{"compound": "In₂Ga₂Al₃As₇", "space_group": "R3m", "method": "PET-OMat-S (machine-learned potential)", "Hill shear modulus [GPa]": 33.14, "VRH Young's modulus [GPa]": 83.59, "C11 [GPa]": 107.2, "C12 [GPa]": 35.96, "C13 [GPa]": 29.99, "C33 [GPa]": 118.6}
{"compound": "CSe₂", "space_group": "P4₂/mnm", "system": "at 2 GPa", "method": "HSE06", "computed Eg [eV]": 2.22}
{"compound": "Cd₂Zn₂Se₃Te", "space_group": "C2", "method": "Stillinger-Weber (force field)", "Hill shear modulus [GPa]": 30.12, "VRH Young's modulus [GPa]": 77.48, "Hill-averaged Poisson ratio": 0.286, "longitudinal wave velocity of the polycrystalline aggregate [km s⁻¹]": 4.230, "isotropic aggregate VS [km s⁻¹]": 2.315, "elastic-constant Debye temperature TD [K]": 257.5}
{"compound": "Rh₂Al₃In₃", "space_group": "Pmc2₁", "method": "PBEsol", "mean atomic volume [Å³/atom]": 18.1}
{"compound": "HfMnCoRh", "space_group": "F-43m", "system": "+1% uniaxial strain along [001]", "method": "TPSS", "DOS near EF (about ±0.2 eV) [states/eV per atom]": 0.396, "mean Fermi velocity ⟨vF⟩ [10⁵ m/s]": 3.797, "electron spin polarization in an energy window around EF [%]": 56.73, "maximum site-projected spin moment [μB]": 3.607}
{"compound": "Sc₃Cd₂In", "space_group": "P4/mmm", "system": "-1.2% biaxial strain in the (100) plane", "method": "PBEsol", "mean atomic volume [Å³/atom]": 21.2}
{"compound": "CaLaFe₄Ge₄", "space_group": "P4/mmm", "method": "PBEsol", "density ρ [g cm⁻³]": 7.036, "mean nearest-neighbour (NN) spacing [Å]": 2.485, "cell parameter a [Å]": 4.016, "lattice parameter c [Å]": 10.14, "Fe-site bond length averaged over the 4 nearest neighbours [Å]": 2.318}
{"compound": "NaCd₂AlTe₄", "space_group": "I-42m", "method": "r2SCAN", "enthalpy of formation [eV per atom]": -0.68}
{"compound": "2H-WTe₂", "system": "-1.5% uniaxial strain along [11-20]", "method": "HSE06", "remark": "doubtful", "absorption edge at α = 10 μm⁻¹ [eV]": 1.766}
{"compound": "HfSnPtTe₆", "space_group": "P3m1", "method": "r2SCAN+rVV10", "DOS near EF (about ±0.2 eV) [states/eV per atom]": 0.279}
{"compound": "OF₂", "space_group": "Fm-3m", "method": "SevenNet-0 (machine-learned potential)", "remark": "doubtful: it includes the strain energy of another functional's geometry", "energy difference ΔE with respect to the Pnma phase [meV per atom]": 932.2}
{"compound": "Cs₂LiRhF₆", "space_group": "Fm-3m", "method": "HSE06", "mean atomic volume [Å³/atom]": 16.0}